First-principles data

[DFT-HSE06] hexacelsian (barium aluminosilicate) (No. 147): softest optical mode frequency at q = 0 (negative if unstable) = 79.39 cm⁻¹
[DFT-PBEsol] tetragonal YHfSb (No. 129): softest optical mode frequency at q = 0 (negative if unstable) = 87.77 cm⁻¹, phonon-limited basal-plane resistivity at 300 K = 27.03 micro-ohm cm, phonon contribution to the c-axis resistivity at 300 K = 99.52 micro-ohm cm, e-ph coupling constant = 0.340, electron mean free path at 300 K = 4.803 nm
[rVV10] monoclinic Hf2S3Te (No. 6): softest optical mode frequency at q = 0 (negative if unstable) = 56.39 cm⁻¹
[DFT-PBEsol] monoclinic CdMgZnSSe2 (No. 9), uniaxial strain ε = +1.5% along [010]: softest optical mode frequency at q = 0 (negative if unstable) = 45.68 cm⁻¹, mean electronic dielectric constant ε∞ = 6.074, directionally averaged long-wavelength refractive index = 2.465
[DFT-r2SCAN] orthorhombic Sr2MnO3 (No. 71), uniaxial strain ε = +1% along [010]: softest optical mode frequency at q = 0 (negative if unstable) = 124.1 cm⁻¹
[DFT-PBEsol] MgZn3Se2Te2 (Cm): softest optical mode frequency at q = 0 (negative if unstable) = 44.17 cm⁻¹
[DFT-r2SCAN] orthorhombic Sr2AgAuCu2Si4 (No. 21): softest optical mode frequency at q = 0 (negative if unstable) = 57.87 cm⁻¹
[SOGGA] AgHg2AlSe4 (I-42m): softest optical mode frequency at q = 0 (negative if unstable) = 19.94 cm⁻¹
[DFT-PBEsol] rhombohedral In3Ga2P2Sb3 (No. 160), +1% axial strain along [0001] at fixed cross-section: softest optical mode frequency at q = 0 (negative if unstable) = 27.13 cm⁻¹
[rigid-ion Morse (force field)] rhombohedral NiCoO2 (No. 166), +3.6% (0001) biaxial strain, out-of-plane dimension fixed: softest optical mode frequency at q = 0 (negative if unstable) = -151.7 cm⁻¹
[DFT-PBEsol] rhombohedral Sc2GaAl2N5 (No. 160): softest optical mode frequency at q = 0 (negative if unstable) = 112.7 cm⁻¹, mean electronic dielectric constant ε∞ = 8.338, directionally averaged long-wavelength refractive index = 2.888
[DFT-r2SCAN] tetragonal Na2CuNbS4 (No. 121): softest optical mode frequency at q = 0 (negative if unstable) = 68.76 cm⁻¹